Computed values

According to optB88-vdW on rev-vdW-DF2 geometries, an ordered monolayer of the carboxylic acid C9H18O2 (R-COOH → RCOO* + H*, R = octyl, H* on a surface anion) on clean rutile SnO2 (110) surface (remark: not checked against measurements; sensitive to the slab's thickness; a small difference, which magnifies errors; at one density or more, not every molecule is bonded to the surface; at one density or more, protons moved, so the layer isn't quite the equation's product) has a reaction energy per added molecule (on going from 3.11 to 4.66 per nm², negative if favourable) of -1.8 eV.